Computed values

Formula	Symmetry	System	Theory	Remark	Result
amorphous SiO2 with 4.1 OH per nm², carrying the product of O-H* + RuCp2 → O-Ru(C5H5)* + CpH	-	reaction Ru(C5H5)* + H2 → RuH(C5H5)* + H* (with that H on an atom that held the fragment), 1.45 nm² cell, gas at 10 Pa	transition-state theory on HSE06-D3(BJ)//r2SCAN+rVV10	not checked against measurements; one patch of a glass that a learned potential made; the precursor's own reaction is doubtful; the slab has a lower form	log10(k/s⁻¹) from the adsorbed state at 250 °C 4.9
anatase titanium dioxide	-	Sn substitutional on Ti, charge 0, atom: Ti with 6 O at 1.90 to 2.01 Å, 3.8 Å from the defect	PBEsol ΔSCF on r2SCAN geometries	such values missed their lab check, which had only other elements	Ti 2p binding energy shift with respect to the pristine bulk -0.03 eV
amorphous InGaZnO_x (In/Ga/Zn molar ratio 5/1/3)	-	Zn atom (bonded to 4 O; to 5 O without the defect; 2.50 Å from the defect) at an O vacancy (charge +2; the missing O was bonded to 2 In and 2 Zn; nearest metals In at 2.4 Å, Zn at 2.5 Å, Zn at 2.5 Å, In at 2.7 Å and Zn at 3.0 Å)	DFT (r2SCAN)	not checked against measurements; a learned potential made the glass; without the cell's charged background, about 0.2 eV higher per unit of positive charge; with the core hole its sign may differ	initial-state chemical shift of the Zn 1s binding energy from its mean in the defect-free film 0.39 eV; initial-state contribution to the Zn 1s binding energy shift, referenced to the same atom with no defect present 0.69 eV
vacancy-compensated antipolar Pbca-HfO₂ (6.25 cation% La, 6.25 cation% Al, 3.12% of O sites vacant)	-	fully relaxed Hf₂₈La₂Al₂O₆₂ supercell, one special quasi-random structure	DFT (r2SCAN)	not checked against measurements	pseudocubic lattice parameter, shortest axis 5.040 angstrom; bpc (apc ≤ bpc ≤ cpc) 5.111 angstrom; longest pseudocubic lattice parameter 5.201 angstrom
substitutional Br at the Ir site 4.4 Å below the Al/Ir-terminated IrAl(110) surface	-	-	BEEF-vdW on rescaled rev-vdW-DF2 geometries	the same calculation in rev-vdW-DF2 missed its lab check on pure metals	Br-for-Ir substitutional energy with μ(Br) = E(HBr, gas) − ½E(H₂, gas) and μ(Ir) = E(solid Ir) per atom 6.26 eV
NiSi(010) (clean surface, Pnma indexing, b = shortest axis)	-	Si atom (in ClSi; bonded to Cl, and to Ni and 2 Si of the surface) of reacted SiCl2 (split into ClSi (on Ni and Si) and Cl (on Si)), at a coverage of 0.89/nm²	r2SCAN ΔSCF on r2SCAN+rVV10 geometries	its lab check passed, but had no case like this; the thin slab distorts; the surface is metastable, as it has a lower form; other products may be lower	binding energy of the Si 2p3/2 photoemission line (zero at the Fermi level, calibrated using one measured line) 99.75 eV; Si 2p3/2 core-level shift with respect to the substrate line 0.18 eV; Si 2p3/2 core-level shift excluding final-state screening, relative to the same line of the substrate 0.21 eV; final-state (screening) contribution to the Si 2p3/2 binding energy shift from the substrate line -0.03 eV
single interstitial Rh atom in a-Ta₃₉Al₁₄N₄₇	-	largest-void insertion with ionic relaxation, mean of the per-site values	DFT (r2SCAN)	not checked against measurements; a learned potential made the glass	E_sol vs. bulk Rh 0.69 eV
bare C54 TiSi₂(001) surface	-	reaction Hf(NMe2)4 → C8H23HfN4* + H* (by C-H scission; Hf(NMe2)4 = tetrakis(dimethylamido)hafnium) at a full inhibitor layer of aniline (bound by aniline → C6H6N* + H*; 4.5 per nm²), 1.57 nm² of surface per supercell	r2SCAN+rVV10	not checked against measurements; the inhibitors move aside, over an unknown barrier; the slab has a lower form	ΔE_rxn (separated reactants → adsorbed products) 1.06 eV
electron-induced heterolytic cleavage ReO₂Cl₃ → ReOCl₃⁺ + O⁻ in the gas phase	-	-	ωB97M-V//ωB97X-D3(BJ)	not checked against measurements	thermodynamic threshold energy at 0 K 11.75 eV
Mo(110), with half a layer of O in threefold hollows (2×1)	-	O atom (bonded to C, and to 2 Mo of the surface; O-C 1.29 Å, O-surface Mo 2.20 to 2.21 Å) of intact adsorbed Mo(CO)6, coverage 0.89 per nm²	PBEsol ΔSCF on r2SCAN+rVV10 geometries	not checked against measurements; at best metastable, as a reacted form is lower	shift in oxygen 1s binding energy, referred to the vacuum level by adding the adsorbate-free surface's work function, from that of oxygen bonded to carbon in molybdenum hexacarbonyl vapor -2.81 eV
orthorhombic Pca2_1 HfO₂ with La and Al on 3.12% and 3.12% of the cation sites and compensating V_O on 1.56% of the O sites	-	fully relaxed at zero stress, one Hf₃₀LaAlO₆₃ special quasirandom structure, uniform switching path that exchanges the polar and spacer layers	r2SCAN+rVV10	-	average anion displacement during polarization switching, measured against the cations 0.519 angstrom; effective charge per anion over the polarisation reversal path -1.95 e
gas-phase ion-pair formation e⁻ + CMe4 → tBu⁺ + CH3⁻ + e⁻	-	parent molecule: neopentane	PBE0-D3(BJ)//ωB97X-D3(BJ)	not checked against measurements	thermodynamic threshold energy at 0 K 10.29 eV
o-hafnium oxide	Pca2₁	N substitutional on O, charge +2, spin 1/2, on the O site with 3 Hf at a mean 2.10 Å, about C1 symmetry, nucleus: N with 1 O at 1.39 Å and 2 Hf at 2.10 to 2.20 Å, part of the defect and with the most spin	hybrid DFT (HSE06)	the electron may be partly the host's own	isotropic ¹⁴N hfcc 29.5 MHz; dipolar hyperfine coupling T of ¹⁴N (A∥ = A_iso + 2T) 39.4 MHz; ¹⁴N quadrupole coupling constant e²qQ/h -7.12 MHz; EFG asymmetry (Vxx − Vyy)/Vzz 0.51; local spin population from Voronoi analysis 0.761 electrons; l = 0 projected spin population in the atom's PAW sphere 0.020 electrons
the aqueous cleavage of the Si-H bond of SiH(SiH3)2-H (a cluster model of silicon) by HCl	-	3 further explicit waters, etchant at 1 mol/L, its parts already together, direct path with no adduct	PBE0-D3(BJ)/SMD//B3LYP-D4	this method missed its lab check	G_rel of the reactant complex (RC) at 25 °C, with the infinitely separated reactants set to zero 28.9 kJ/mol; free energy barrier measured from the isolated reactants at 25 °C for forming Si–Cl and breaking Si–H with 2 H transfers 101.0 kJ/mol; relative free energy of the product complex (PC) at 25 °C, with the sum of the isolated reactants set to zero -3.4 kJ/mol
isolated slab with 5 metal-atom layers built from bulk ferroelectric Pca21 Hf₀.₅Zr₀.₅O₂ in the (111) orientation	-	polar c axis, layer-by-layer Hf/Zr ordering, 4 adsorbed H₂O per face per 45 Å² surface unit cell	r2SCAN+rVV10	not checked against measurements	energy of the parent bulk crystal relative to the bulk monoclinic (P21/c) phase 38.7 meV per cation
dissociative electron ionisation of an isolated IrOCl₃ molecule giving neutral IrCl₃, O⁺ and 2 outgoing electrons	-	-	r2SCAN-D4//ωB97X-D3(BJ)	not checked against measurements	thermodynamic threshold energy at 0 K 17.86 eV